DFT results

* baddeleyite-type hafnium(IV) oxide, Mo substituting for Hf (MoHf), net spin 2 μB at charge 0 and 3 μB at charge -1: r2SCAN + one-dimensional multiphonon theory with HSE06 coupling (remark: such values missed their lab check badly, and real capture can be far faster) direct multiphonon electron capture cross-section at room temperature, charge state 0 1.2e-15 cm²